Au5Zn [P-62m] was studied in r²SCAN+D4 (remark: doubtful: it includes the strain energy of another functional's geometry), where its formation energy equals -0.08 eV/atom.

Within rVV10, cubic Fe₇Ni intermetallic [Fm3̄m] (remark: not the ground state; doubtful: it includes the strain energy of another functional's geometry) is found to have a formation energy of 0.13 eV/atom.

Within r²SCAN+D3(BJ), triclinic C₁₀H₇N₃ [P1̄] (under biaxial strain of +2.4% in the (010) plane, other dimensions fixed) is found to have an energy relative to the unstrained cell of 0.979 meV/atom and a mean in-plane stress, positive in tension of 0.553 GPa.

Within HISS, monoclinic Pd₂Ga intermetallic [C2/m] is found to have a density of states within about 0.2 eV of the Fermi level of 0.232 states/eV per atom.

TaMoIrRh [Pmmm] was studied in DFT-LDA (remark: doubtful), where its mean Fermi velocity equals 5.771 10⁵ m/s.

hexagonal K₂NaBi intermetallic [P6₃/mmc] was studied in HSE06 hybrid DFT, where its calculated smallest direct gap equals 0.380 eV, its shear modulus (Hill average) equals 9.24 GPa, its Young's modulus (Hill average) equals 22.63 GPa, its elastic constant C11 equals 29.41 GPa, its elastic constant C12 equals 8.53 GPa and its elastic constant C13 equals 5.72 GPa.

cubic Li₂ZnTi₃O₈ (lithium zinc titanium oxide) [P2₁3] (+0.8% isotropic strain within the (001) plane) was studied in HSE06 hybrid DFT, where its calculated smallest direct gap equals 4.936 eV.

Within r2SCAN meta-GGA, orthorhombic Ni₂Fe₃Co₂ intermetallic [Imm2] (remark: doubtful: it relaxed to a cell whose proportions differ from the given one's by over 8%) is found to have a density of states within about 0.2 eV of the Fermi level of 0.591 states/eV per atom, a spin polarisation near the Fermi level of -57.08 % and a largest spin moment on one atom of 3.025 μB.